Simulation summary

SiO2 with an amorphous structure, one Xe atom, lowest-energy site in one cell, centered 3.63 Å from the nearest atom of the pristine glass, shortest contact Xe–O 3.64 Å | r2SCAN on r2SCAN+rVV10 geometries (remark: not checked against measurements; a learned potential made the glass) | solution energy (relative to the free gas, negative if bound) -0.10 eV
Si28B6P4O75 glass (a borophosphosilicate with Si, B and P in the atomic proportions 14:3:2), one H2O molecule, lowest-energy site in one cell, centered 2.32 Å from the nearest atom of the pristine glass, shortest contact H–O 1.54 Å | PBE0-D3(BJ) on r2SCAN+rVV10 geometries (remark: not checked against measurements; the glass is a bond-switching model) | solution energy (relative to the free gas, negative if bound) -0.91 eV
Al3O3N with an amorphous structure, one He atom, lowest-energy site in one cell, centered 2.24 Å from the nearest atom of the pristine glass, shortest contact He–O 2.32 Å | r2SCAN on r2SCAN+rVV10 geometries (remark: not checked against measurements; a learned potential made the glass) | solution energy (relative to the free gas, negative if bound) 0.39 eV
an extra Ca atom in amorphous sp²-bonded BN, charge 0, mean over cells' lowest sites | r2SCAN+rVV10 on r2SCAN geometries (remark: not checked against measurements; the glass is a bond-switching model; the guest binds to a flaw of the glass in some cells; the glass settled further in some cells) | solution energy relative to bulk Ca -2.63 eV | solution energy (atomic Ca reference) -4.87 eV
NiAl (Pm-3m, no. 221), substitutional Sn impurity at the Ni site | optB86b-vdW on r2SCAN geometries (remark: not checked against measurements) | defect formation energy of dissolved Sn, chemical potentials fixed by bulk Sn and bulk Ni 3.54 eV
Ti (P6_3/mmc, no. 194), one oxygen atom captured by a single vacancy, relative to the vacancy-free host, O adjacent to 5 Ti, H2O as O source and H2 as by-product | RPBE on rescaled r2SCAN geometries (remark: not checked against measurements; a site further from the vacancy may bind it more) | solution energy without ZPE correction -0.70 eV | solution energy E_sol with r²SCAN ZPE -0.91 eV
amorphous Si4O5N2, one Ne atom, at one cell's lowest site, centred 2.74 Å from the nearest atom of the undisturbed glass, closest contact Ne to O 2.77 Å | r2SCAN on r2SCAN+rVV10 geometries (remark: not checked against measurements; a learned potential made the glass) | solution energy (relative to the free gas, negative if bound) -0.04 eV
Nb2O5 with an amorphous structure, one He atom, lowest-energy site in one cell, centered 2.65 Å from the nearest atom of the pristine glass, shortest contact He–O 2.68 Å | r2SCAN+rVV10 (remark: not checked against measurements; a learned potential made the glass) | solution energy (relative to the free gas, negative if bound) 0.00 eV | E_sol(with ZPE) − E_sol(without ZPE) 0.03 eV
Al3Sc (Pm-3m, no. 221), substitutional W impurity at the Sc site | RPBE on r2SCAN geometries (remark: not checked against measurements) | defect formation energy of dissolved W, chemical potentials fixed by bulk W and bulk Sc 2.19 eV
Co (P6_3/mmc, no. 194), one oxygen atom captured by a single vacancy, ferromagnetic, O coordinated by 5 Co, including the vacancy formation energy, referenced to H2O with H2 released | r2SCAN on rescaled RPBE geometries (remark: not checked against measurements; this functional tends to overestimate metals' moments) | solution energy without ZPE correction 2.85 eV | E_sol incl. RPBE ZPE 2.62 eV
NbAl3 (I4/mmm, no. 139), one F atom captured by the Nb monovacancy, fluorine absorbed from gaseous F2 at a site bordered by 2 Al, counting the cost of creating the vacancy by moving one Nb to its elemental phase | DFT (r2SCAN) (remark: not checked against measurements) | solution energy without ZPE correction -0.29 eV | zero-point-corrected energy of solution ΔE_sol -0.27 eV
Ru (P6_3/mmc, no. 194), interstitial Br atom, most stable position, Br coordination: 4 Ru, Br source: Br2(g) | PBEsol on rescaled r2SCAN geometries (remark: not checked against measurements; the small cell strains the interstitial, raising its energy) | solution energy without ZPE correction 9.37 eV | solution energy E_sol with r²SCAN ZPE 9.43 eV
Fe (Im-3m, no. 229), interstitial H atom, FM order, global-minimum site, CN(H–Fe) = 4, H2(g) reference | PBEsol on rescaled RPBE geometries | solution energy without ZPE correction 0.15 eV | E_sol incl. RPBE ZPE 0.25 eV
Al2O3 with an amorphous structure, one H2O molecule, lowest-energy site in one cell, centered 1.59 Å from the nearest atom of the pristine glass, shortest contact H–O 1.64 Å | r2SCAN+rVV10 (remark: not checked against measurements; a learned potential made the glass; bonds of the glass change; for the intact gas, which may also react with the glass) | solution energy (relative to the free gas, negative if bound) -1.22 eV | E_sol(with ZPE) − E_sol(without ZPE) 0.13 eV
Ca atom dissolved interstitially in amorphous Si4O5N2, charge +2, Fermi level at the gap centre, ⟨lowest-energy site⟩ averaged over the simulation cells | HSE06 on r2SCAN geometries (remark: not checked against measurements; a learned potential made the glass) | solution energy (atomic Ca reference) -3.51 eV
HfN (Fm-3m, no. 225), substitutional Zn impurity at the N site | RPBE on r2SCAN geometries (remark: not checked against measurements) | heat of solution of zinc (references: bulk Zn, N2) 6.12 eV
Ru atom dissolved interstitially in amorphous Al2SiO5, charge -1, Fermi level at the gap centre, ⟨lowest-energy site⟩ averaged over the simulation cells | DFT (r2SCAN) (remark: not checked against measurements; a learned potential made the glass) | solution energy relative to bulk Ru 4.80 eV | solution energy (atomic Ru reference) -1.47 eV
CoSi2 (Fm-3m), W on Co's site, rich limits set by the pure elements or spontaneous vacancies, ignoring other compounds | optB86b-vdW on r2SCAN geometries (remark: not checked against measurements) | solution energy of W under Co-rich conditions, relative to bulk W 3.30 eV | solution energy of W under Si-rich conditions, relative to bulk W 1.95 eV
Cu atom dissolved interstitially in amorphous Nb2O5, charge +1, Fermi level at the gap centre, ⟨lowest-energy site⟩ averaged over the simulation cells | DFT (r2SCAN) (remark: not checked against measurements; a learned potential made the glass; the glass settled further in some cells) | solution energy relative to bulk Cu -0.23 eV | solution energy (atomic Cu reference) -4.13 eV
amorphous ZrO2, one Ne atom, at one cell's lowest site, centred 2.18 Å from the nearest atom of the undisturbed glass, closest contact Ne to O 2.39 Å | r2SCAN+rVV10 (remark: not checked against measurements; a learned potential made the glass) | solution energy (relative to the free gas, negative if bound) 0.57 eV | E_sol(with ZPE) − E_sol(without ZPE) 0.04 eV
interstitial Ru atom in hydrogenated amorphous carbon (a-C:H) containing 36 at.% H, charge +2, Fermi level at the gap centre, ⟨lowest-energy site⟩ averaged over the simulation cells | PBEsol on r2SCAN geometries (remark: not checked against measurements; the glass is a bond-switching model) | solution energy relative to bulk Ru 5.26 eV | solution energy (atomic Ru reference) -2.50 eV
TiN (Fm-3m, no. 225), interstitial Al atom | PBEsol on r2SCAN geometries (remark: not checked against measurements) | solution energy of Al relative to bulk Al 8.15 eV
OsAl (Pm-3m), H trapped at a vacancy of Os, H next to 1 Os and 4 Al, including the vacancy's formation, H taken from H2 gas, removed Os referred to the pure element | RPBE on rescaled r2SCAN geometries (remark: not checked against measurements) | solution energy without ZPE correction 1.23 eV | solution energy E_sol with r²SCAN ZPE 1.30 eV
an extra Li atom in organosilicate glass (SiCOH) with two methyl groups to three Si, charge +1, Fermi level at mid-gap, mean over cells' lowest sites | PBEsol on r2SCAN geometries (remark: not checked against measurements; the glass is a bond-switching model) | solution energy relative to bulk Li -1.47 eV | solution energy (atomic Li reference) -3.15 eV